* amorphous Fe65Nb20Si15: DFT-r2SCAN (remark: a learned potential made the glass) mass density ρm 7.485 g/cm^3, mean coordination number (MCN) 12.5, average distance between bonded atoms 2.656 Å, energy of formation from the elements -0.0390 eV per atom
* amorphous Sn–Zn–Mg–In–O (18.8 at.% Sn, 10 at.% Zn, 9.2 at.% Mg, 2 at.% In and 59.9 at.% O): r²SCAN+rVV10 (remark: a learned potential made the glass) mass density ρm 5.819 g/cm^3, elastic modulus 122 GPa, average coordination number of the cations 5.26, average distance between bonded atoms 2.050 Å, energy of formation from the elements -1.94 eV per atom
* amorphous In₃₀.₁Zn₁₂.₃O₅₇.₅: r²SCAN+rVV10 (remark: a learned potential made the glass) mass density ρm 6.618 g/cm^3, elastic modulus 104 GPa, average coordination number of the cations 5.25, average distance between bonded atoms 2.119 Å, energy of formation from the elements -1.72 eV per atom
* amorphous NiTaN (atomic ratio Ni:Ta:N = 52:17:31): DFT-r2SCAN (remark: a learned potential made the glass) mass density ρm 9.757 g/cm^3, mean coordination number (MCN) 8.98, average distance between bonded atoms 2.409 Å, energy of formation from the elements -0.269 eV per atom
* amorphous Ga49Si29Sn22 oxide: DFT-r2SCAN (remark: a learned potential made the glass) static dielectric constant 10.0
* amorphous Al–Hf–Ba–O–N (34.5 at.% Al, 4.5 at.% Hf, 2.1 at.% Ba, 51.3 at.% O and 7.7 at.% N): r²SCAN with HSE06's shift (remark: a learned potential made the glass) calculated band gap energy by the Tauc method 5.08 eV, real part of the refractive index at 633 nm 1.799
* amorphous Si–Ba–Al–O–N (35.5 at.% Si, 3.7 at.% Ba, 2.1 at.% Al, 20.6 at.% O and 38.2 at.% N): r²SCAN with HSE06's shift (remark: a learned potential made the glass) calculated band gap energy by the Tauc method 4.84 eV, real part of the refractive index at 633 nm 1.871
* amorphous C57H43 at 1.825 g/cm³: r²SCAN+rVV10 (remark: a learned potential made the glass) elastic modulus 126 GPa, mean coordination number (MCN) 3.38, average distance between bonded atoms 1.475 Å, energy of formation from the elements 0.146 eV per atom, mean normal stress (positive in compression) 7.3 GPa
* amorphous Al–Hf–Si–O–N (24.2 at.% Al, 11.3 at.% Hf, 4.8 at.% Si, 41.8 at.% O and 17.9 at.% N): r²SCAN with HSE06's shift (remark: a learned potential made the glass) calculated band gap energy by the Tauc method 4.51 eV, real part of the refractive index at 633 nm 1.948
* amorphous Hf–Ta–La–O (17.9 at.% Hf, 8.3 at.% Ta, 7 at.% La and 66.9 at.% O): r²SCAN with HSE06's shift (remark: a learned potential made the glass) calculated band gap energy by the Tauc method 5.11 eV, real part of the refractive index at 633 nm 2.094
* amorphous Nb–Ti–O (20.4 at.% Nb, 9.6 at.% Ti and 70.1 at.% O): r²SCAN with HSE06's shift (remark: a learned potential made the glass) calculated band gap energy by the Tauc method 4.10 eV, real part of the refractive index at 633 nm 2.241
* amorphous Al–Ti–Ta–O (20.8 at.% Al, 13.5 at.% Ti, 2.2 at.% Ta and 63.6 at.% O): r²SCAN with HSE06's shift (remark: a learned potential made the glass) calculated band gap energy by the Tauc method 4.21 eV, real part of the refractive index at 633 nm 2.016